DFT results

## hydrogen-covered (000-1) face of 4H-SiC with bilayer-high surface steps, reaction CH4(g) + H* → CH3* + H2(g) (exchange with a surface group; the two bonds swap partners) at a surface Si atom at a step's edge, 2.62 nm² supercell
RPBE//r2SCAN+rVV10 results
remark: not checked against measurements
surface reaction barrier from the adsorbed reactant, E_act: 3.66 eV
relative energy of the transition state (zero = separated reactants): 3.75 eV
E_b,rev referenced to the adsorbed products: 3.04 eV
overall kinetic barrier for reaction and desorption (largest cumulative climb between any state and a later one): 3.75 eV

## bare (110) face of tungsten, reaction C7H5O* + H2O → benzaldehyde + OH* at a full inhibitor layer of benzaldehyde (bound by benzaldehyde → C7H5O* + ½ H2; 2.0 per nm²), surface cell area 1.48 nm²
r2SCAN+rVV10 results
remark: this method missed its lab check on layers' densities and losses; includes a rearrangement of the surface
E_TS − E_IS, with the adsorbed state as initial state (IS): 0.50 eV

## otherwise uncovered (10-10) surface of GaN, reaction Zn(C2H5)2(g) + NH2* → NH(ZnC2H5)* + C2H6(g) (exchange with a surface group; the two bonds swap partners) at a surface Ga atom, H on an adjacent N, 1.32 nm² surface cell
ωB97M-V//r2SCAN+rVV10 results
remark: not checked against measurements; a barrierless path may exist; a higher saddle may lie on the way; the saddle covers only a later part of the step
activation barrier from the start of the path: 1.64 eV
relative energy of the transition state (zero = separated reactants): -1.51 eV
E_b,rev referenced to the adsorbed products: 0.59 eV

## amorphous SiO2 with a methylated surface, used as a model of SiOCH, having 2.8 Si-CH3 and 1.4 OH per square nanometer, reaction O-H* + Mo(C6H6)2 → O-Mo(C6H6)(C6H6·H)*, surface cell area 1.45 nm²
ωB97M-V//r2SCAN+rVV10 results
remark: r2SCAN+rVV10 missed its lab check on barriers; a lower path may exist; one patch of a glass that a learned potential made; the slab may have a lower form
E_TS − E_IS, with the adsorbed state as initial state (IS): 1.81 eV

## clean TiN(100) surface, reaction MoOF4 → MoOF3* + F* at a full inhibitor layer of acetylacetone (enol) (bound by Hacac → C5H7O2* + ½ H2; 3.4 per nm²), less one molecule per cell,, surface cell area 1.78 nm²
rev-vdW-DF2//r2SCAN+rVV10 results
remark: not checked against measurements
E_TS − E_IS, with the adsorbed state as initial state (IS): 0.13 eV

## β2(2×4) reconstruction of otherwise bare GaAs(001), reaction PH2* → PH* + H* (decomposition of an adsorbed fragment; the group's H moves to a surface As atom that is three or more bonds from its site, and its P atom bonds to a surface Ga atom that is two bonds from its site) at a threefold atom at the trench's edge and the dimer atom that it bears (Ga-PH2 and As-H), 2.55 nm² supercell
rev-vdW-DF2//r2SCAN+rVV10 results
remark: r2SCAN+rVV10 missed its lab check on barriers
forward activation energy: 1.00 eV
reverse barrier: 0.16 eV

## β-Si3N4(0001) with 6.0 NH2 and 6.0 NH per nm², reaction N-H* + Si(nPr)(OMe)3 → N-Si(nPr)(OMe)2* + MeOH (first ligand exchange), 1.50 nm² cell
HSE06-D3(BJ)//r2SCAN+rVV10 results
remark: r2SCAN+rVV10 missed its lab check on barriers; a higher saddle may lie on the way
surface reaction barrier from the adsorbed reactant, E_act: 1.18 eV
relative energy of the transition state (zero = separated reactants): 0.36 eV
E_b,rev referenced to the adsorbed products: 1.03 eV
overall kinetic barrier for reaction and desorption (largest cumulative climb between any state and a later one): 1.18 eV

## H-covered Si(001)-2×1, reaction SiH3CH3(g) + H* → SiH2CH3* + H2(g) (exchange with a surface group; the two bonds swap partners) at a surface Si atom, 2.36 nm² cell
HSE06-D3(BJ)//r2SCAN+rVV10 with a CCSD(T) cluster correction results
remark: not checked against measurements
E(TS) − E(adsorbed reactants): 2.78 eV
transition state energy E_TS referenced to the non-interacting reactants: 2.46 eV
reverse activation barrier E_a,r with respect to the adsorbed products: 2.72 eV
overall kinetic barrier (largest E_later − E_earlier over all pairs of states, counting desorption): 2.78 eV

## carbon-doped oxide (SiCOH) with two CH3 for every three Si (amorphous Si27C18O45H54 model), reaction Si-CH3 + HCl → Si-Cl + CH4 of one molecule with one Si-CH3 bond, at the bond with the lowest TS energy found
r2SCAN+rVV10 results
remark: barely checked against measurements; the glass is a bond-switching model; probably about 0.2 eV too low, to judge by coupled cluster on molecules
activation energy E_a from the lowest-energy pre-reaction state at the bond: 1.64 eV

## a-Al2SiO5, reaction Si-O + NH3 → Si-NH2 + H-O of one molecule with one Si-O bond, 3 typical bonds, averaged
PBE0-D3(BJ) on r2SCAN+rVV10 geometries results
remark: barely checked against measurements; a learned potential made the glass; probably about 0.2 eV too low, to judge by coupled cluster on molecules; the search is unsure in glasses with a metal; at some sites the attacked bond doesn't fully break; includes the molecule's move from another atom, where it may react more easily; at some sites a higher saddle may lie on the way
activation energy E_a from the lowest-energy pre-reaction state at the bond: 2.49 eV

## hydroxylated α-Al2O3(0001), with 15.3 bridging OH per nm², reaction O-H* + SiH2(NHtBu)2 → O-SiH2(NHtBu)* + tBuNH2 (first ligand exchange), 1.37 nm² cell
ωB97M-V//r2SCAN+rVV10 results
remark: r2SCAN+rVV10 missed its lab check on barriers; a higher saddle may lie on the way
surface reaction barrier from the adsorbed reactant, E_act: 1.17 eV
relative energy of the transition state (zero = separated reactants): 0.01 eV
E_b,rev referenced to the adsorbed products: 1.41 eV
overall kinetic barrier for reaction and desorption (largest cumulative climb between any state and a later one): 1.17 eV

## clean Si(001)-2×1 with one Ga atom at the nearest top-layer site of the same type, not bonded to the site, reaction AsH3(g) → AsH2* + H* (dissociative adsorption) at the two atoms of one dimer (bare Si and bare Si), 2.36 nm² supercell
RPBE//r2SCAN+rVV10 results
remark: r2SCAN+rVV10 missed its lab check on barriers
surface reaction barrier from the adsorbed reactant, E_act: 0.50 eV
relative energy of the transition state (zero = separated reactants): 0.17 eV
reverse barrier: 2.06 eV

## AlN(0001) with a mixed 3:1 NH2:NH3 termination, one group on every top Al atom, reaction Mo(PhEt)2 → Mo(PhEt)* + PhEt (Mo(PhEt)2 = bis(ethylbenzene)molybdenum), surface cell area 1.00 nm²
rev-vdW-DF2//r2SCAN+rVV10 results
remark: r2SCAN+rVV10 missed its lab check on barriers; a lower path may exist; from a constrained structure, not a true saddle; the polar slab has an unscreened field
E_TS − E_IS, with the adsorbed state as initial state (IS): 1.45 eV

## Si0.5Ge0.5(100)-2×1 capped with one F per dimer atom, etch step (*Si)2GeF2 + HF(g) → (*Si)GeF3 + *SiH (HF breaking the Ge-Si back bond; once the site has reacted with 1 F2), Ge site, starting bonds (Å): F 1.72, F 1.77, Si 2.39, Si 2.40, cell 1.22 nm²
rev-vdW-DF2//r2SCAN+rVV10 results
remark: r2SCAN+rVV10 missed its lab check on barriers; one random arrangement of the alloy
forward activation barrier starting from the adsorbed reactant: 1.86 eV
apparent activation barrier relative to the separated reactants: 1.41 eV
reverse barrier: 1.59 eV

## amorphous HfO2 with 6.7 OH per nm², reaction [I]* + Hf(NMe2)4 → NMe2* + [I]Hf(NMe2)3 (Hf(NMe2)4 = tetrakis(dimethylamido)hafnium) at a full inhibitor layer of iodoethane (bound by EtI → C2H5* + I*; 1.7 per nm²), 1.19 nm² cell
optB88-vdW//r2SCAN+rVV10 results
remark: not checked against measurements; crowded by its periodic images; from a constrained structure, not a true saddle; one patch of a glass that a learned potential made; the constraint may raise the top
E_TS − E_IS, with the adsorbed state as initial state (IS): 0.38 eV

## LaF3 surface with (0001) orientation, ligand transfer F* + Si(CH3)4 → CH3* + SiF(CH3)3, which hands CH3 to a top La atom (originally bonded to 9 F), 1.33 nm² supercell
rev-vdW-DF2//r2SCAN+rVV10 results
remark: r2SCAN+rVV10 missed its lab check on barriers
forward activation barrier starting from the adsorbed reactant: 2.13 eV
apparent activation barrier relative to the separated reactants: 1.76 eV

## model native oxide of Mo: a-MoO3, 4.1 OH nm⁻², reaction MoO2Br2 → MoO2Br* + Br*, surface cell area 1.46 nm²
HSE06-D3(BJ)//r2SCAN+rVV10 results
remark: r2SCAN+rVV10 missed its lab check on barriers; from a constrained structure, not a true saddle; one patch of a glass that a learned potential made
E_TS − E_IS, with the adsorbed state as initial state (IS): 0.53 eV
ΔE_TS (vs. separated reactants): -0.31 eV

## Cu(100) at zero adsorbate coverage, etch step CH3Cl(g) → CH3 (on 2 Cu) + Cl (on 4 Cu) (CH3Cl breaking its C-Cl bond), 1.01 nm² supercell
r2SCAN+rVV10 results
remark: not checked against measurements
forward activation barrier starting from the adsorbed reactant: 0.61 eV
apparent activation barrier relative to the separated reactants: 0.09 eV
reverse barrier: 2.00 eV
overall energy barrier (largest energy rise from any state to any later state): 0.61 eV